1. Zr4BN2 [C2/m], (001) surface: r²SCAN surface energy 1.88 J/m²